formula & space group & case & method & result \\
\hline
Al$_{2}$NP(11-20) surface & P3m1 & film 5.2 angstroms in thickness & DFT-HSE06 & calculated energy band gap 2.28 eV \\
Na7Al3O8 & P-1 & neutral Al vacancy (site 1 of 3), 36-atom cell & DFT-r2SCAN & average displacement of first-nearest-neighbor atoms away from the defect site 0.302 Å; largest host-atom relaxation distance 0.678 Å \\